Crystal	Method	Remark	Energy relative to the free gas (at the transition state for passing through) [eV]	Barrier to pass through the sheet from its physisorption well [eV]
one O2 molecule on freestanding N-doped porous graphene (pore of one missing six-atom ring, 6 substitutional N atoms at the rim)	HSE06-D3(BJ) on r²SCAN+rVV10 geometries	r2SCAN+rVV10 missed its lab check on the few such cases measured; partly strain, at r2SCAN+rVV10's lattice constant	0.158	0.277